Computed values

Within HSE06 hybrid DFT, TiRu3Al2 (Cmmm) is found to have a D(E) averaged from about 0.2 eV below to about 0.2 eV above EF of 0.427 states/eV per atom. Within DFT (PBEsol), the (100) surface of tetragonal RuZr4 (I4/m) (11.7 Å thin film) is found to have a D(E) averaged from about 0.2 eV below to about 0.2 eV above EF of 1.254 states/eV per atom. Within DFT (PBEsol), tetragonal AuNi2Zn (P4/mmm) is found to have a lattice constant a of 3.748 Å and a c-axis lattice parameter of 3.599 Å. Within DFT-LDA, the (0001) surface of rhombohedral V4W (R-3m) (13.0 Å thin film) is found to have a D(E) averaged from about 0.2 eV below to about 0.2 eV above EF of 1.484 states/eV per atom. Within optB88-vdW, a neutral Cr antisite on the Fe site in xieite (iron chromite) (42-atom supercell) (remark: doubtful) is found to have a cell spin magnetic moment of 0.170 μB and a max. atomic spin moment ms of 3.530 μB. The (11-20) surface of In3Al2Sb5 (R3m) (6.8 Å film) was studied in HSE06 hybrid DFT, where its surface energy per unit area equals 0.5 J/m². Within optB88-vdW, the (110) surface of cubic AlOs (Pm-3m) (8.5 Å thin film) is found to have a surface energy per unit area of 2.5 J/m². Within r2SCAN meta-GGA, a neutral missing Cd atom (site 1 of 4) in monoclinic Cd4Mg2Se3Te3 (Cm) (36-atom supercell, elemental reference states) is found to have a defect formation enthalpy ΔHf of 3.3 eV. Within DFT (PBEsol), orthorhombic Cu2NiPd3Sn2 (Pmmm) is found to have a polycrystalline longitudinal sound velocity of 4.655 km/s, a vt (polycrystal) of 2.134 km/s and a Debye temperature from elastic constants of 293.2 K. Within EAM (force field), rhombohedral CoNi3Pt (R3m) is found to have a cell volume per atom of 12 Å³/atom. hexagonal Cr3Nb3Ta (P6mm) was studied in HSE06 hybrid DFT, where its E_f equals 0.5 eV per atom. A neutral missing Y atom (3-fold site) in orthorhombic SiY3 (Pnma) (32-atom supercell) was studied in DFT-LDA, where its D(E) averaged from about 0.4 eV below to about 0.4 eV above EF equals 1.272 states/eV per atom. A S dopant on a Se site (next to 3 Cu and 1 Ge) in orthorhombic copper germanium selenide (1 of 15 replaced) was studied in r2SCAN meta-GGA, where its lattice constant a equals 3.966 Å, its cell length b equals 11.68 Å, its c-axis lattice parameter equals 5.528 Å, its average nearest-neighbor distance at the 4-coordinate dopant site equals 2.260 Å and its relative change in mean atomic volume equals -1.067 %. trigonal AsIn6N5 (P31m) was studied in MACE-MPA-0 (machine-learned potential), where its cell volume per atom equals 18 Å³/atom. The (100) surface of tetragonal BaCuSi (P4/nmm) (6.2 Å thin film) was studied in r2SCAN meta-GGA, where its workfunction equals 2.1 eV. orthorhombic Mg6S5SeTe2Zn2 (Fmm2) was studied in HSE06 hybrid DFT, where its cell volume per atom equals 25 Å³/atom.